First-principles data

r²SCAN+SOC run on Cd2SeTe (space group I-42d) (remark: doubtful: it includes the strain energy of another functional's geometry) finished: formation energy from the elements = -0.65 eV atom⁻¹